| Crystal | Symmetry | Method | Result |
|---|---|---|---|
| tetragonal ordered Ga₀.₆Al₀.₄As₀.₄Sb₀.₆ | #119 | GGA-PBEsol | isotropic shear modulus μ (Hill approximation) 33.37 GPa; Hill-averaged Young's modulus 84.07 GPa; c11 109.5 GPa; c12 23.42 GPa; c13 42.68 GPa |
| orthorhombic Ag₂GeSTe₂ | #36 | PET-OMAD-S+D3(BJ) (machine-learned potential) | isotropic shear modulus μ (Hill approximation) 12.87 GPa; Hill-averaged Young's modulus 35.50 GPa; Poisson's ratio (Hill) 0.379; longitudinal acoustic velocity (polycrystalline average) 3.260 km s⁻¹; isotropic aggregate V_S 1.438 km s⁻¹; Debye temperature from elastic constants 164.0 K |
| tetragonal W₆PtCu | #123 | MACE-MPA-0 (machine-learned potential) | isotropic shear modulus μ (Hill approximation) 65.25 GPa; Hill-averaged Young's modulus 181.4 GPa; c11 330.3 GPa; c12 241.9 GPa; c13 252.8 GPa; c33 329.7 GPa |
| CoCu2Pt2Pd4 | Imm2 | EAM (force field) | isotropic shear modulus μ (Hill approximation) 61.58 GPa; Hill-averaged Young's modulus 167.9 GPa; Poisson's ratio (Hill) 0.363; longitudinal acoustic velocity (polycrystalline average) 4.593 km s⁻¹; isotropic aggregate V_S 2.128 km s⁻¹; Debye temperature from elastic constants 299.0 K |